DFT results

Crystal; Case; Theory; Remark; Result
reaction Rh(acac)(cod)* → Rh(cod)* + acac* on Rh(211) precovered with 11.2 H per nm²; 1.78 nm² cell, acac: acetylacetonate, cod: 1,5-cyclooctadiene; r2SCAN+rVV10//rev-vdW-DF2; "the same calculation in rev-vdW-DF2 missed its lab check on clean surfaces' barriers; any barrier to entering the layer is left out; only an estimate, as no saddle converged; the slab's lower magnetic state isn't used"; energy of the activated complex relative to the reactant in the gas phase -2.56 eV
*CH3CH(CH3)OH → *CH3CH(CH2)OH + *H on Mo(110) predosed with iodine to 5.3 atoms nm⁻²; simulation cell of 1.12 nm² in the surface plane; RPBE//rev-vdW-DF2; the barrier may be too high, as the path starts above the reactants' lowest state; "energy of the activated complex relative to the reactant in the gas phase 1.92 eV; ΔETS relative to the clean surface (gas-phase reference for both) 1.08 eV"
CH3CH(CH3)OH(ads) → CH3CH(CH2)OH(ads) + H(ads) on Ir(111) at a CH2CHCH2 precoverage of 2.9 nm⁻²; simulation cell of 1.03 nm² in the surface plane; r2SCAN+rVV10//rev-vdW-DF2; "the same calculation in rev-vdW-DF2 missed its lab check on clean surfaces' barriers; the layer rearranges into a higher form than its reference, and a lower one may exist; any barrier to entering the layer is left out"; energy of the activated complex relative to the reactant in the gas phase 0.07 eV
the reaction CH3OH* → CH3O* + H* on Ru(10-15) precovered with 0.6 cymene per nm²; 1.69 nm² cell, cymene: p-cymene; r2SCAN+rVV10//rev-vdW-DF2; "the same calculation in rev-vdW-DF2 missed its lab check on clean surfaces' barriers; the search may have missed a lower arrangement of the layer; any barrier to entering the layer is left out"; energy of the activated complex relative to the reactant in the gas phase -0.48 eV